Ni_Ir at the Σ5 (310)[001] STGB of CsCl-type IrAl (substituting on the most compressed Ir site, one solute atom per 0.85 nm²) was studied in r²SCAN (remark: not checked against measurements), where its E_seg relative to a substitutional site in bulk IrAl (negative if bound) equals 0.05 eV.